Calculated properties

When K2Ti3O7 (space group P21/m) is calculated with r²SCAN+rVV10, the G-modulus is 42 GPa and the Young's modulus (Y) is 110 GPa.
When Tm2TaOs3 (space group P6_3/mmc) (spin polarization neglected) is calculated with PBE, the G-modulus is 18 GPa and the Young's modulus (Y) is 52 GPa.
When In2Po2Se (space group Cc) is calculated with r²SCAN+rVV10, the G-modulus is 11.4 GPa and the Young's modulus (Y) is 29.5 GPa.
When TlAl2PS6 (space group I4/mcm) is calculated with r²SCAN+rVV10, the G-modulus is 7 GPa and the Young's modulus (Y) is 19 GPa.
When NaB2F7 (space group Pc) is calculated with r²SCAN, the G-modulus is 5 GPa and the Young's modulus (Y) is 13 GPa.
We ran r²SCAN on WNiB (space group Pnma) and found that its G-modulus is 177 GPa and its Young's modulus (Y) is 451 GPa.
When CsAg2BaTe4 (space group I4mm) (no spin) is calculated with r²SCAN+rVV10, the G-modulus is 15 GPa and the Young's modulus (Y) is 39 GPa.
We ran r²SCAN on Ce2NiN3 (space group Immm) and found that its G-modulus is 97 GPa and its Young's modulus (Y) is 249 GPa.
When cubic ZrOS is calculated with r²SCAN, the G-modulus is 58 GPa and the Young's modulus (Y) is 154 GPa.
When CaMoO4 (space group Cmcm) is calculated with r²SCAN, the G-modulus is 23 GPa and the Young's modulus (Y) is 60 GPa. When CaMoO4 (I41/a) is measured, the shear modulus is 40 GPa and the Young's modulus is 103 GPa.
We ran r²SCAN on LaYIr4 (space group F-43m) and found that its G-modulus is 76 GPa and its Young's modulus (Y) is 203 GPa.
We ran PBE on GdCu4In (space group F-43m) and found that its G-modulus is 48.5 GPa and its Young's modulus (Y) is 125 GPa.
When SrTi(BO3)2 (space group P6_3/m) is calculated with r²SCAN, the G-modulus is 43 GPa and the Young's modulus (Y) is 114 GPa.
When HfRhSi (space group Pnma) is calculated with r²SCAN, the G-modulus is 108 GPa and the Young's modulus (Y) is 274 GPa.
When U3O8 (space group C2/m) is calculated with r²SCAN+U, the G-modulus is 35 GPa and the Young's modulus (Y) is 94 GPa. Measurements on U3O8 (Amm2) find a Young's modulus of 172.2 GPa (293 K).
When Mg2InGaO5 (space group P6_3mc) is calculated with r²SCAN, the G-modulus is 61 GPa and the Young's modulus (Y) is 162 GPa.